At the PBE0@PBE level, antifluorite lithium selenide(111) surface (space group Fm-3m) (13.7 Å film) shows a theoretical smallest direct gap of 4.734 eV.